First-principles data

low-density amorphous InGaZnO4 (5.53 g/cm³), Ga atom (bonded to 4 O; 3.57 Å from the defect) at an O vacancy (charge +2; the missing O was bonded to 2 In and 1 Zn; nearest metals Zn at 2.8 Å, In at 2.9 Å, Zn at 3.2 Å, In at 3.3 Å and Ga at 3.6 Å) by r2SCAN (remark: not checked against measurements; a learned potential made the glass; without the cell's charged background, about 0.2 eV higher per unit of positive charge; with the core hole its sign may differ) -> Ga 1s binding energy shift without final-state effects, relative to the Ga average in the defect-free film 0.18 eV, Ga 1s binding energy shift in the initial-state approximation, relative to the same atom without the defect 0.06 eV
gaseous SnH3(NCO), name: trihydrido(isocyanato)tin by binary-encounter-Bethe (BEB) theory on Hartree-Fock orbitals with an ωB97M-V threshold (remark: not checked against measurements) -> total cross section for ionization by electron impact at 100 eV 8.48 Å², total cross section for ionization by electron impact at 200 eV 6.81 Å², total cross section for ionization by electron impact at 500 eV 4.04 Å², total cross section for ionization by electron impact at 1000 eV 2.46 Å²
the aqueous cleavage of the Si-F bond of Si(OSiH3)3-F (a cluster model of fluorinated SiO2) by acid hydrolysis with H3O⁺, 3 further explicit waters, etchant at 1 mol/L, associative path by ωB97M-V/SMD//B3LYP-D4 (remark: this method missed its lab check; probably too high, as the hydronium must stay beside the bond) -> ΔE_elec of the reactant complex vs. separated reactants -26.2 kJ mol⁻¹, ΔE_elec of TS1 (Si-O formation) vs. separated reactants 4.1 kJ mol⁻¹, ΔE_elec of the intermediate (adduct) vs. separated reactants -6.3 kJ mol⁻¹, ΔE‡_elec (separated reactants → TS2, Si–F bond rupture, 2 × H transfer) 41.1 kJ mol⁻¹, relative electronic energy of the product complex (separated reactants set to zero) 3.8 kJ mol⁻¹
RuO(OH)* → RuO* + OH* on Ru(10-11) by r2SCAN+rVV10//rev-vdW-DF2 (remark: the same calculation in rev-vdW-DF2 missed its lab check) -> transition-state energy relative to the adsorbed reactant 0.67 eV
AlN(10-10), with one NH2 on each top Al and one H on each top N, after replacing 6.5 NH2 per nm² by F, reaction NH2(surface) + HF(g) → F(surface) + NH3(g), lateral cell area of 0.93 nm² by RPBE//r2SCAN+rVV10 (remark: not checked against measurements) -> cumulative average reaction energy up to this coverage, starting from zero -1.34 eV, interval-averaged reaction energy (coverage from 4.3/nm² to the current coverage) -1.09 eV
amorphous organosilicate dielectric (SiCOH) averaging 0.33 methyl groups per silicon atom (simulated as Si30C10O55H30), one Kr atom, bottleneck site of one supercell, within a ring formed by 12 Si and 12 O atoms, centred 1.58 Å from the closest atom of the undistorted network, shortest contact Kr···H = 2.65 Å by r2SCAN on r2SCAN+rVV10 geometries (remark: not checked against measurements; the glass is a bond-switching model) -> permeation activation energy EP (maximum along the most favorable pathway through the glass, measured from the free gas) 0.90 eV, diffusion barrier (highest point on the lowest-barrier path through the glass, relative to the lowest-energy site) 1.00 eV
gas-phase dissociation InMe(iPr) → InMe + iPr by B2GP-PLYP-D3(BJ)//ωB97X-D3(BJ) (remark: not checked against measurements) -> ΔE_diss(0 K) 0.67 eV
zircon-type O4SiZr, H_i, in the q = -1 charge state by r2SCAN -> mean Bader charge per atom for 2 Si atoms lying 1.6 Å from the defect center 3.15 e, mean Bader charge per atom for 2 O atoms lying 2.0 Å from the defect center -1.44 e, mean Bader charge per atom for 4 O atoms lying 2.2 Å from the defect center -1.46 e, mean Bader charge per atom for 2 Zr atoms lying 2.8 Å from the defect center 2.74 e, mean Bader charge per atom for 2 O atoms lying 3.3 Å from the defect center -1.45 e, mean Bader charge per atom for 3 O atoms lying 3.5 Å from the defect center -1.49 e
β-N4Si3 in P63/m, No. 176, Os_Si, lowest-energy configuration for each charge state by DD-r2SCAN (remark: not checked against measurements) -> relaxation volume of the defect with charge +1, electron chemical potential at the VBM 6.7 Å3, relaxation volume of the defect with charge +1, electron chemical potential at the CBM 8.9 Å3
α-Al2O3 in R-3c, Ce on Al's site, charge +1, no free-carrier scattering, 1e20 defects/cm³ by r2SCAN + T-matrix and Boltzmann transport (remark: this method missed its lab check on dopants that give free carriers; the defect's scattering is probably a little low) -> average inverse phonon lifetime due to defects at 2 THz 4.0 ns⁻¹, average inverse phonon lifetime due to defects at 3 THz 260 ns⁻¹, average inverse phonon lifetime due to defects at 4 THz 390 ns⁻¹, average inverse phonon lifetime due to defects at 6 THz 130 ns⁻¹, average inverse phonon lifetime due to defects at 8 THz 150 ns⁻¹, average inverse phonon lifetime due to defects at 12 THz 190 ns⁻¹
gas-phase reaction ZnCpCl → ZnCp + Cl by a collision-limit estimate on ωB97M(2)//PBE0-D3(BJ) (remark: not checked against measurements) -> upper limit of log10 k∞ (k∞ in s⁻¹) at 200 °C -29.8, upper limit of log10 k∞ (k∞ in s⁻¹) at 300 °C -21.6, upper limit of log10 k∞ (k∞ in s⁻¹) at 400 °C -15.9
Σ11 (332)[1-10] symmetric tilt grain boundary in rock-salt ZrN by PBEsol (remark: not checked against measurements; a lower structure may exist) -> grain boundary formation energy 2.226 J m-2
cyclo[CH(SiCl3)CHCHCHCH]* dissociation to (Cp)* and SiCl3* over Si-terminated C49 TiSi2(021) (indexed with a < c < b) by harmonic transition-state theory on RPBE//rev-vdW-DF2 (remark: a much lower path may exist; DFT didn't follow the whole path) -> log₁₀(k_−1/s⁻¹), reverse step, per site with θ = 1 for each reacting adsorbate, T = 300 °C -2.2, log10 of the reaction probability per gas-surface collision at 300 °C -21.6
wurtzite ZnO in P63mc, In on Zn's site next to a vacancy of Zn, in the lowest form on its migration path by PBEsol (remark: a rival form or path lies close; not checked against measurements) -> lowest principal value of the elastic dipole tensor for q = -1, EF = E_VBM (positive = expansive) -0.7 eV, middle eigenvalue of the elastic dipole tensor, charge state -1, EF at the valence band maximum (positive for lattice expansion) 5.3 eV, largest eigenvalue of the defect force-dipole tensor at charge -1, with the Fermi level at the valence band edge (positive when the defect expands the lattice) 5.6 eV
V atom substituting for Mo in a free-standing 2H-MoS2 monolayer at +2% biaxial strain by HSE06 (remark: a hybrid suits the metal reservoir poorly; a lower bound, as the guest's own compounds aren't counted; not checked against measurements) -> E_form of the neutral defect, Mo-rich, V reference: bcc bulk 0.18 eV, E_form of the neutral defect, S-rich, V reference: bcc bulk -2.70 eV
amorphous Ga2O3, defect-free by LAK on r2SCAN geometries (remark: such values missed their lab check; a learned potential made the glass) -> mean size of the quadrupole coupling C_Q of ⁷¹Ga (highest of 4 quenched samples) 17.4 MHz, scatter (1σ) of the mean size of the quadrupole coupling C_Q of ⁷¹Ga (over 4 quenched samples) 0.6 MHz
MgCl2(10-14), reaction Mg* + 2 Cl* + 2 iPrOH(g) → Mg vacancy + Mg(OiPr)2(g) + 2 HCl(g) at a top Mg atom (originally bonded to 5 Cl), 1.56 nm² cell by RPBE//r2SCAN+rVV10 (remark: r2SCAN+rVV10 missed its lab check on which materials etch) -> energy change of the overall reaction per etched atom 3.77 eV
1,2,4-triazole adsorbed on Si(100)-(2×1), with one H on each dimer atom, coverage 0.85 × 10¹⁴ cm⁻², molecular state by r2SCAN+rVV10 -> shortest nonbonded distance from N of the adsorbed species to Si of the substrate surface 3.46 Å, maximum adsorption-induced C–N bond length change -0.002 Å, maximum adsorption-induced N–N bond length change 0.001 Å, maximum adsorption-induced C–H bond length change 0.000 Å
anatase TiO2 with 1 Be for Ti and 1 O vacancy in 16 formula units, lowest arrangement found, stress-free, space group P1 by r2SCAN+rVV10 (remark: not checked against measurements) -> O-projected weight of the valence band edge 0.97, normalised weight w_Ti at the conduction band edge 0.97
crystalline InF3 in R-3c, etch reaction InF3(s) + HI(g) → InF2I(g) + HF(g) by rev-vdW-DF2//r2SCAN+rVV10 (remark: only r2SCAN+rVV10 has a lab check's verdict) -> energy change of the overall reaction per etched atom 1.92 eV
gaseous InCl(OEt), name: chloro(ethoxo)indium by binary-encounter-Bethe (BEB) theory on Hartree-Fock orbitals with an ωB97M-V threshold (remark: not checked against measurements) -> total cross section for ionization by electron impact at 70 eV 13.6 Å², total cross section for ionization by electron impact at 100 eV 13.4 Å², total cross section for ionization by electron impact at 200 eV 11.0 Å², total cross section for ionization by electron impact at 500 eV 6.64 Å², total cross section for ionization by electron impact at 1000 eV 4.09 Å²
P2Pd15 in R-3, No. 148, r2SCAN-relaxed structure by r2SCAN -> areal ballistic conductance for transport normal to the (0001) plane 0.333 ×10¹⁵ S/m², areal ballistic conductance for transport normal to the (10-10) plane 0.344 ×10¹⁵ S/m², areal ballistic conductance for transport normal to the (11-20) plane 0.343 ×10¹⁵ S/m², areal ballistic conductance for transport normal to the (10-11) plane 0.341 ×10¹⁵ S/m²
undercoordinated C atom substituting for Si in the topmost layer and bonded only to three C near the boundary between SiO2 and the polar faces of 4H-SiC (model 4), 0.9 Å into the 4H-SiC from interface 1, the Si face, (0001), of 4H-SiC against SiO2, total charge +1, reaction: C-H → bare C + H in a nearby bond by HISS (remark: one path at one site in one model; the bonds that change differ from those named; more than one step, with one saddle converged; the same calculation in HSE06 missed its lab check) -> energy of the transition state relative to the neutral passivated site alone and a hole at the valence edge of 4H-SiC 1.92 eV
MoNi3 in Pmmn, No. 59, cell chosen so that a < b by PBEsol (remark: not checked against measurements) -> areal ballistic conductance for transport normal to the (111) plane 0.700 ×10¹⁵ S/m², mean ballistic G/A, averaged over all planes 0.735 ×10¹⁵ S/m²
amorphous SiO2 of low density, one NH3 molecule, at one cell's bottleneck, in a ring of 9 Si and 9 O atoms, centred 2.8 Å from the nearest atom of the undisturbed glass, closest contact H to O 2.33 Å, at the transition state by r2SCAN+rVV10 (remark: the glass is a bond-switching model; one of the path's saddles is unconfirmed, so the barrier may be too low; a lower path may be missing; the top is approximate, as no saddle converged) -> 7th highest harmonic frequency of the guest (host atoms fixed) 280 cm-1, 8th highest harmonic frequency of the guest (host atoms fixed) 230 cm-1, 9th highest harmonic frequency of the guest (host atoms fixed) 170 cm-1, 10th highest harmonic frequency of the guest (host atoms fixed) 150 cm-1, 11th highest harmonic frequency of the guest (host atoms fixed) 120 cm-1
the gas-phase reaction BiH2(OSiMe3) → BiH + SiMe3(OH) by transition-state theory on PBE0-D3(BJ) (remark: not checked against measurements; the products need a change of spin) -> log10(k∞/s⁻¹) at 200 °C -3.8, log10(k∞/s⁻¹) at 300 °C -0.8, log10(k∞/s⁻¹) at 400 °C 1.3
polar orthorhombic (Pca21) Hf0.5Zr0.5O2 with Y on 3.12% of the cation sites and H on 1.56% of the anion sites, stress-free, one quasi-random Zr16Hf15YO63H cell by r2SCAN+rVV10 -> volumetric mass density 8.074 g/cm^3, effective polar phonon frequency 311 cm-1
m-O2Zr, Ge_Zr, total magnetization (μB): 1 for q = -1, 0 for q = -2 by DD-r2SCAN (remark: one charge is never the lowest (negative U); such values missed their lab check) -> vertical emission energy for radiative electron capture at charge state -1 0.86 eV, vertical photoionisation energy for electron release from charge state -2 3.21 eV
p(2×1)-O/Mo(110) (0.5 ML, threefold hollow), Cl atom (in Cl3Hf; bonded to Hf, and to 2 Mo of the surface) of reacted HfCl4 (split into Cl3Hf (on Mo and O) and Cl (on Mo)), adsorption density 0.89 nm⁻² by r2SCAN+rVV10 (remark: other products may be lower) -> d_Cl-Hf 2.51 Å, smallest r(Cl–Mo) to a substrate atom 2.69 Å, maximum bond length r_max(Cl–Mo_surf) 2.89 Å, height above the topmost non-hydrogen atom of the adsorbate-free surface 1.3 Å
gas-phase dissociation SnMe(SiH3)⁺ (rearranged) → Sn(SiH3)⁺ + CH3 by ωB97M-V//ωB97X-D3(BJ) (remark: not checked against measurements) -> E_diss at 0 K 2.36 eV
gas-phase dissociative ionization e⁻ + iPrOH → OiPr⁺ (rearranged) + H + 2 e⁻, parent molecule: isopropanol by ωB97M-V//ωB97X-D3(BJ) -> 0 K thermochemical threshold energy 9.98 eV
an isolated pair of neutral P atoms, lowest electronic state found, spin-unrestricted by scalar-relativistic r2SCAN -> ⟨S²⟩ at 0.4 Å 2.01, ⟨S²⟩ at 0.45 Å 2.00, ⟨S²⟩ at 0.5 Å 2.00, ⟨S²⟩ at 0.6 Å 0.00, ⟨S²⟩ at 0.7 Å 0.00, ⟨S²⟩ at 0.8 Å 0.00